LDA predicts that the (010) surface plane of YbNiC2 (Amm2) (d_slab = 4.5 Å) (remark: 4f levels left out; 4f moments left out) has a largest on-site spin moment of 0.000 Bohr magnetons.
vdW-DF2 gives a neutral Ge vacancy in BaAg2GeS4 (I222) (32-atom cell, from the pure elements) (remark: doubtful: it includes the strain energy of another functional's geometry) an E_f of 3.6 eV.
PBEsol predicts that the (110) surface plane of Mg4Sn3 (Immm) (d_slab = 7.9 Å) has an E_surf of 0.5 J m⁻².
PBEsol predicts that the neutral F vacancy in CsHgBiF6 (P312) (supercell of 27 atoms) (remark: doubtful: the result may have an error that comes from the set-up or the analysis) has a largest on-site spin moment of 0.250 Bohr magnetons.
HSE06 predicts that Eu2RuH6 (Fm-3m) has a largest on-site spin moment of 6.874 Bohr magnetons.
rVV10 predicts that a neutral Se self-interstitial in Ta3CrSe8 (P-6m2) (supercell of 36 atoms) (remark: not the ground state) has a DOS within ~0.4 eV of EF of 0.652 states/eV per atom, a spin polarisation near the Fermi level of 9.77 %, a total magnetic moment per cell of 6.327 Bohr magnetons and a largest on-site spin moment of 2.259 Bohr magnetons.
HISS predicts that the (11-20) surface plane of CoNiCu3 (R3m) (d_slab = 5.0 Å) has a DOS within ~0.2 eV of EF of 0.217 states/eV per atom, a spin polarisation near the Fermi level of -7.50 % and a largest on-site spin moment of 2.010 Bohr magnetons.
BLYP predicts that an Au substitutional on Pt (8-fold site) in Y2HfPt3Si4 (P-4m2) (1 of 9 replaced) has a DOS within ~0.4 eV of EF of 0.349 states/eV per atom.
HSE06 predicts that the neutral In vacancy (site 6 of 6) in In6P2As3Sb (P1) (supercell of 24 atoms) has a calculated HOMO-LUMO gap of 0.000 eV.
SCAN gives an As substitutional on O in anticotunnite lithium oxide (1 of 16 replaced) a total magnetic moment per cell of 1 Bohr magnetons and a largest on-site spin moment of 0.342 Bohr magnetons.
HSE03 gives a Co substitutional on Nb in niobium tetratelluride (C2/c) (1 of 6 replaced) (remark: doubtful: the moment doesn't fit the electron count, so bands are partly filled on this k-mesh) a calculated HOMO-LUMO gap of 0.000 eV, a total magnetic moment per cell of 2.998 Bohr magnetons and a largest on-site spin moment of 2.281 Bohr magnetons.
r2SCAN gives a neutral Mg vacancy (site 2 of 5) in Mg15Si (P-6m2) (48-atom cell) an average outward displacement of the defect's nearest neighbors of -0.036 angstrom and a largest atomic shift in the host crystal of 0.119 angstrom.
HSE06 gives the (11-20) surface plane of Mn4AlSnC2 (P-6m2) (d_slab = 5.9 Å) (remark: not the ground state) a net magnetic moment μ of 1.5 μ_B/atom.
HSE06+D3 gives an atomically thin sheet of In2Ga2S3Se (Cm) (2 layers thick) an energy of cleavage of 0.2 J m⁻².
PBEsol gives the (100) surface plane of Sc2RuZn4 (P4/nmm) (d_slab = 16.7 Å) a DOS within ~0.2 eV of EF of 0.307 states/eV per atom.
r2SCAN gives the neutral Ta vacancy (site 2 of 2) in ordered Ta0.5Nb0.5C (P-1) (32 atoms per supercell, pure elements as reference) an E_f of 4.5 eV.
HSE06 gives CsCaN3O6 (R3) an a of 7.923 angstrom and a c of 9.697 angstrom.
rVV10 gives neutral Pt on the Nb site in HfNbPtS6 (P3m1) (supercell of 36 atoms) a DOS within ~0.4 eV of EF of 0.243 states/eV per atom.
MS0 gives the (010) surface plane of PtNiCu2Al6 (Cm) (d_slab = 6.2 Å) a calculated VBM–CBM gap of 0.0 eV.
PBEsol+DMFT gives a Rh substitutional on Ir in LaCuIrGe2 (I-4m2) (1 of 5 replaced) a largest long-lived d-shell local moment in the paramagnetic state of 0.121 Bohr magnetons and a max. d-shell μ_inst of 1.164 Bohr magnetons.
HSE06 gives P substituting for O (3-fold site) in Zr3GeO8 (Fmm2) (1 in 16) a calculated widest gap in the density of states around EF of 1.640 eV, a calculated HOMO-LUMO gap of 1.640 eV, a total magnetic moment per cell of 1 Bohr magnetons and a largest on-site spin moment of 0.334 Bohr magnetons.
SevenNet-l3i5 (machine-learned potential) gives the (110) surface plane of face-centered cubic ruthenium (d_slab = 16.0 Å) an E_surf of 3.1 J m⁻².
PBEsol gives a neutral Te vacancy (4-fold site) in Sc4AsTe4 (C2/m) (27-atom cell, from the pure elements) an E_f of 3.1 eV.
PBEsol gives SrMg2N2 (P4mm) a calculated widest gap in the density of states around EF of 1.158 eV and a calculated HOMO-LUMO gap of 1.158 eV.